Calculated properties

When Cu1 La1 Y2 in P4mm is calculated with r2SCAN meta-GGA, the hyperbolic spectral bandwidth Δ(ħω) is 0.00 eV and the interband ε2 averaged over 800–2500 nm is 38.

We ran r2SCAN meta-GGA on B1 C1 Cu1 Y1 in P4/nmm and found that its hyperbolic spectral bandwidth Δ(ħω) is 0.16 eV and its interband ε2 averaged over 800–2500 nm is 15.

When Mg4 Zn5 in I4/mmm is calculated with r2SCAN meta-GGA, the hyperbolic spectral bandwidth Δ(ħω) is 0.00 eV and the interband ε2 averaged over 800–2500 nm is 65.

When Au1 Cu1 Ta1 in P-6m2 is calculated with r2SCAN meta-GGA, the hyperbolic spectral bandwidth Δ(ħω) is 0.14 eV and the interband ε2 averaged over 800–2500 nm is 19.

We ran r2SCAN meta-GGA on Mg2 Sn2 Y1 in P4/mmm and found that its hyperbolic spectral bandwidth Δ(ħω) is 0.00 eV and its interband ε2 averaged over 800–2500 nm is 27.

We ran r2SCAN meta-GGA on Ir2 La1 P2 in I4/mmm and found that its hyperbolic spectral bandwidth Δ(ħω) is 0.00 eV and its interband ε2 averaged over 800–2500 nm is 22.

When ScMg2Ga6 in P6/mmm is calculated with r2SCAN meta-GGA, the hyperbolic spectral bandwidth Δ(ħω) is 0.00 eV and the interband ε2 averaged over 800–2500 nm is 55.

We ran r2SCAN meta-GGA on Cu1 Ni1 Sn4 in P4/mmm and found that its hyperbolic spectral bandwidth Δ(ħω) is 0.00 eV and its interband ε2 averaged over 800–2500 nm is 38.

When Ca2 Ir3 Sn1 in R-3m is calculated with r2SCAN meta-GGA, the hyperbolic spectral bandwidth Δ(ħω) is 0.00 eV and the interband ε2 averaged over 800–2500 nm is 57.

We ran r2SCAN meta-GGA on Ag1 Cu2 Pd1 Sc4 in R-3m and found that its hyperbolic spectral bandwidth Δ(ħω) is 0.00 eV and its interband ε2 averaged over 800–2500 nm is 16.

We ran r2SCAN meta-GGA on Ag5 Mg1 Sr6 in Immm and found that its hyperbolic spectral bandwidth Δ(ħω) is 0.00 eV and its interband ε2 averaged over 800–2500 nm is 8.2.

We ran r2SCAN meta-GGA on Au1 Pd1 Sc2 in P4/mmm and found that its hyperbolic spectral bandwidth Δ(ħω) is 0.00 eV and its interband ε2 averaged over 800–2500 nm is 10.

We ran r2SCAN meta-GGA on Ti6RhAs2 in P-62m and found that its hyperbolic spectral bandwidth Δ(ħω) is 0.00 eV and its interband ε2 averaged over 800–2500 nm is 41.

When distrontium iridium tetroxide (Sr2IrO4) in I4/mmm is calculated with r2SCAN meta-GGA, the hyperbolic spectral bandwidth Δ(ħω) is 1.13 eV and the interband ε2 averaged over 800–2500 nm is 0.14.

When HfGa in I41/amd is calculated with r2SCAN meta-GGA, the hyperbolic spectral bandwidth Δ(ħω) is 0.00 eV and the interband ε2 averaged over 800–2500 nm is 29.

We ran r2SCAN meta-GGA on YZn5Ga2 in Immm and found that its hyperbolic spectral bandwidth Δ(ħω) is 0.00 eV and its interband ε2 averaged over 800–2500 nm is 38.

We ran r2SCAN meta-GGA on Al5 Ir2 Sr1 in Immm and found that its hyperbolic spectral bandwidth Δ(ħω) is 0.00 eV and its interband ε2 averaged over 800–2500 nm is 35.

We ran r2SCAN meta-GGA on Ag2 Ga2 La1 in P4/nmm and found that its hyperbolic spectral bandwidth Δ(ħω) is 0.00 eV and its interband ε2 averaged over 800–2500 nm is 32.

When Y4TiRh5 in P4/mmm is calculated with r2SCAN meta-GGA, the hyperbolic spectral bandwidth Δ(ħω) is 0.00 eV and the interband ε2 averaged over 800–2500 nm is 43.

When Ca2 P1 Pd3 in R-3m is calculated with r2SCAN meta-GGA, the hyperbolic spectral bandwidth Δ(ħω) is 0.00 eV and the interband ε2 averaged over 800–2500 nm is 36.

When Al2 Ba1 Zn3 in Cmcm is calculated with r2SCAN meta-GGA, the hyperbolic spectral bandwidth Δ(ħω) is 0.00 eV and the interband ε2 averaged over 800–2500 nm is 45.

When Au5 Sc1 in C2/m is calculated with r2SCAN meta-GGA, the hyperbolic spectral bandwidth Δ(ħω) is 0.00 eV and the interband ε2 averaged over 800–2500 nm is 39.

When Au2 In9 Y3 in Immm is calculated with r2SCAN meta-GGA, the hyperbolic spectral bandwidth Δ(ħω) is 0.00 eV and the interband ε2 averaged over 800–2500 nm is 47.

When Mg1 Ru2 Si2 in I4/mmm is calculated with r2SCAN meta-GGA, the hyperbolic spectral bandwidth Δ(ħω) is 0.00 eV and the interband ε2 averaged over 800–2500 nm is 19.

When Mg2 Na5 Tl4 in P2/m is calculated with r2SCAN meta-GGA, the hyperbolic spectral bandwidth Δ(ħω) is 0.00 eV and the interband ε2 averaged over 800–2500 nm is 32.

When Ni2 Y1 Zn4 in P4_2/mnm is calculated with r2SCAN meta-GGA, the hyperbolic spectral bandwidth Δ(ħω) is 0.00 eV and the interband ε2 averaged over 800–2500 nm is 41.

When Hf1 N5 Zr5 in C2/m is calculated with r2SCAN meta-GGA, the hyperbolic spectral bandwidth Δ(ħω) is 0.00 eV and the interband ε2 averaged over 800–2500 nm is 39.

When Er1 Ge1 Sn1 in Cmcm is calculated with r2SCAN meta-GGA, the hyperbolic spectral bandwidth Δ(ħω) is 0.00 eV and the interband ε2 averaged over 800–2500 nm is 32.

When Au1 Sb1 Sn2 in R3m is calculated with r2SCAN+rVV10, the hyperbolic spectral bandwidth Δ(ħω) is 0.00 eV and the interband ε2 averaged over 800–2500 nm is 63.

When Ag5 Pt1 Zn6 in Immm is calculated with r2SCAN meta-GGA, the hyperbolic spectral bandwidth Δ(ħω) is 0.00 eV and the interband ε2 averaged over 800–2500 nm is 29.

When Ag1 Cu1 Mg1 in P4/nmm is calculated with r2SCAN meta-GGA, the hyperbolic spectral bandwidth Δ(ħω) is 0.00 eV and the interband ε2 averaged over 800–2500 nm is 24.

When Sr2In5Ga3 in P-4m2 is calculated with r2SCAN meta-GGA, the hyperbolic spectral bandwidth Δ(ħω) is 0.00 eV and the interband ε2 averaged over 800–2500 nm is 31.